At the HSE06 hybrid DFT level, AgTaO3 (silver tantalate) in Pm-3m shows a calculated minimum vertical band gap of 3.774 eV, a direction-averaged hole mass m_h (harmonic mean) of 1.506 m0, a G_H of 105.4 GPa, an aggregate Young's modulus Y (VRH) of 273.7 GPa, an elastic stiffness coefficient c11 of 464.1 GPa and an elastic stiffness coefficient c12 of 107.8 GPa.